Simulation summary

[hybrid DFT (HSE06)] W9TeO30 (space group P21/m): formation energy = -1.97 eV per atom
[DFT (r2SCAN)] AlFeTh (space group No. 189), elements: metals: energy of the cheapest swap of two unlike atoms = 0.44 eV
[r2SCAN+U] NiCsO2F (space group No. 63): formation energy = -1.44 eV per atom
[DFT (r2SCAN)] Li8Sr2Al2Sb2Se5 (space group R-3m): volume = 22.6 Å³ per atom
[DFT (r2SCAN)] Ir10Cu2Au18Be10Al5 (space group I4/m): magnetic moment = 0.00 μB per atom
[DFT (r2SCAN)] GaCo3 (space group No. 194), (21-30) surface: work function = 4.59 eV
[DFT (r2SCAN)] KCaYP2O8 (space group No. 172): shear modulus = 52 GPa, Young's modulus = 133 GPa
[r2SCAN+U] YFe2O5 (space group P-1): volume = 11.7 Å³ per atom
[HSEsol] PdSc24Te11S24 (space group Pmmm): computed band gap = 1.17 eV
[DFT (r2SCAN)] K5BaPd9Se12 (space group Fmm2): computed band gap = 0.00 eV
[r2SCAN+rVV10] HgSe3 (space group No. 5): shear modulus = 13 GPa, Young's modulus = 33 GPa
[the study of doping limits (r2SCAN, against HSE06's band edges)] SiC (space group Pnma): p-type doping limit above the valence-band top = -0.55 eV, n-type doping limit below the conduction-band bottom = -0.83 eV
[RPBE] Ga4ZnMn3 (space group No. 123), (201) surface, slab: large: adsorption energy of H by RPBE = -0.15 eV, adsorption energy of N by RPBE = 0.18 eV, adsorption energy of H less that of N by RPBE = -0.32 eV
[r2SCAN+rVV10] SnBaAs2 (space group No. 140), (112) surface: surface energy = 0.70 J/m²
[the RPA on parting layers (on PBEsol's orbitals, with r2SCAN+rVV10's spacing and relaxation)] Bi4Mo2O11(O2) (space group P1): exfoliation energy by the RPA = 27.5 meV/Å²
[DFT (r2SCAN)] ZnHgRh4Te2 (space group No. 99), (001) surface: surface energy = 0.06 J/m²
[DFT (r2SCAN)] Al4ZnNb10 (space group No. 10), (10-2) surface: surface energy = 2.38 J/m²
[DFT (r2SCAN)] Ti4N5 (space group No. 2), (1-10) surface: work function = 3.67 eV
[DFT-LDA] B2 PdAl (space group Pm-3m), compare: structure: computed band gap in LDA = 0.00 eV
[DFT (r2SCAN)] IrRuTaMg (space group No. 216), (331) surface: surface energy = 2.80 J/m²
[DFT (r2SCAN)] Co2W5Sc4Li2Na (space group No. 123): volume = 18.9 Å³ per atom
[G₀W₀@r2SCAN (with r2SCAN's spin-orbit coupling added)] GaScTe3 (space group No. 62): computed least direct gap by G0W0 with spin-orbit coupling = 1.48 eV, computed excess of the least direct gap over the band gap by G0W0 with spin-orbit coupling = 0.00 eV
[DFT (r2SCAN)] Zn2Mo2Ti5C6 (space group No. 164): density = 6.19 g/cm³, cohesive energy = 6.23 eV/atom, states at Fermi level = 0.284 per eV per atom
[DFT (r2SCAN)] ZrGaF7 (space group No. 62): magnetic moment = 0.00 μB per atom